Computed values

Nb in Im-3m, Al on Nb's site | PBEsol (remark: this method makes the host too soft in shear; this method missed its lab check) | slope of the formation energy with tensile biaxial strain in the (110) plane: 12 meV/% | slope of the formation energy with tensile strain under uniaxial stress along [100]: 8 meV/%